Computed values

compound	system	experiment	theory	calculated smallest direct gap [eV]
rhombohedral WS$_{2}$	nanosheet, 2L	bulk WS2 (3R, R3m): smallest direct gap = 2.06 eV (77 K, A exciton transition energy, exciton binding not added)	GLLB-SC	2.335